DFT results

HSE03 run on TaGa2Al (I4/mmm), (100) surface, 7.6 Å film finished: calculated band-gap energy = 0.0 eV
r2SCAN meta-GGA run on orthorhombic Hf-Pt-Zn compound HfPtZn (Cmcm), (100) surface, 6.5 Å thick finished: work function φ = 4.5 eV